DFT results

AsIn4NP2 [Pmm2], sulfur replacing phosphorus, 1 of 8 replaced
functional: r²SCAN+SOC
density of states N(E) averaged over approximately EF ± 0.4 eV: 0.102 states/eV per atom

MoSi2-type AlCr2, rhodium replacing chromium, 1 of 18 replaced
functional: HSE
density of states N(E) averaged over approximately EF ± 0.4 eV: 0.432 states/eV per atom

ordered Zr0.5Ti0.5CuSi2 [P4mm], neutral silicon interstitial, 32-atom supercell
functional: GGA-PBEsol
density of states N(E) averaged over approximately EF ± 0.4 eV: 0.241 states/eV per atom

CrRuTa2 [Fm-3m], neutral ruthenium vacancy, 32-atom supercell
functional: LDA
density of states N(E) averaged over approximately EF ± 0.4 eV: 0.491 states/eV per atom

CSi7Sn8 [P1], neutral silicon vacancy (site 3 of 7), 32-atom supercell
functional: vdW-DF3-opt1
density of states N(E) averaged over approximately EF ± 0.4 eV: 0.222 states/eV per atom

Ag3Pd12V [P4/mmm]
functional: r²SCAN+D3(BJ)-ATM
density of states N(E) averaged over approximately EF ± 0.4 eV: 0.914 states/eV per atom

ordered Sn0.4Si0.1Ge0.5 [Cm]
functional: SOGGA
density of states N(E) averaged over approximately EF ± 0.4 eV: 0.102 states/eV per atom

Pd5Se8 [I-4m2]
functional: GGA-PBEsol
density of states N(E) averaged over approximately EF ± 0.4 eV: 0.457 states/eV per atom

NbS8Sn3, freestanding sheet
functional: r²SCAN+rVV10
density of states N(E) averaged over approximately EF ± 0.4 eV: 0.199 states/eV per atom

C8Hf5TaW2 [P2/m]
functional: GGA-PBEsol
density of states N(E) averaged over approximately EF ± 0.4 eV: 0.261 states/eV per atom
Ta3WC4–Hf3WC4 mixing energy (R-3m endmembers as reference): -22.52 meV per atom

Al4Cu3Ti7 [P4mm]
functional: optB88-vdW
density of states N(E) averaged over approximately EF ± 0.4 eV: 0.979 states/eV per atom

Sc3Pd4Ag [R-3m], Mg substituting for Sc (8-fold site), 1 in 12
functional: r²SCAN
density of states N(E) averaged over approximately EF ± 0.4 eV: 0.560 states/eV per atom